trigonal Cs₃KHg₂H₈ (P-3m1, trigonal) by r2SCAN -> electron effective mass m* 0.45 m_e
La2IrAuGa (P21/m) by r2SCAN -> main component V_zz of the EFG tensor at Ga -9.13 ×10²¹ V/m², electric field gradient asymmetry η at the gallium nucleus 0.34, Ga quadrupolar coupling magnitude 37.7 MHz, highest-frequency Ga NQR line 19.2 MHz
monoclinic KCrHfS₄ (Pm, monoclinic) by r2SCAN -> main component V_zz of the EFG tensor at K -2.49 ×10²¹ V/m², electric field gradient asymmetry η at the potassium nucleus 0.42, K quadrupolar coupling magnitude 3.63 MHz, highest-frequency K NQR line 1.87 MHz, main component V_zz of the EFG tensor at Cr 1.26 ×10²¹ V/m², electric field gradient asymmetry η at the chromium nucleus 0.76
orthorhombic HfPdSb (Pnma, orthorhombic), 121Sb Mössbauer parameters by r2SCAN -> isomer shift (IS) at the Sb site relative to InSb 2.77 mm/s, e²qQ for Sb -4.78 mm/s, main component V_zz of the EFG tensor at Sb 10.9 ×10²¹ V/m², electric field gradient asymmetry η at the antimony nucleus 0.81
monoclinic La₂AlCrS₆ (P2₁/c, monoclinic) by r2SCAN -> energy above the ground-state hull 51 meV atom⁻¹, atomization energy per atom 5.08 eV/atom, density 4.42 g/cm^3
cubic Ti₂FeRh (Fm-3m, cubic) by r2SCAN -> mean Ti Bader volume 9.7 Å3, mean Fe Bader volume 15.8 Å3, mean Rh Bader volume 21.3 Å3
tetragonal Ca₂NiPt₄Ge₃ (P-4m2, tetragonal) by r2SCAN -> ω_p 3.55 eV, RMS Fermi velocity 3.71 ×10⁵ m/s, ρ_0 × λ 15.7 ×10⁻¹⁶ Ω m², minimum plasma energy ħω_p 2.70 eV, maximum plasma frequency 3.91 eV, resistivity scaling figure of merit ρλ for the best axis 13.0 ×10⁻¹⁶ Ω m²
monoclinic C₁₆H₁₂FeN₆S₄ (P2₁/c, monoclinic) by HSE06 -> theoretical E_g^dir 0.77 eV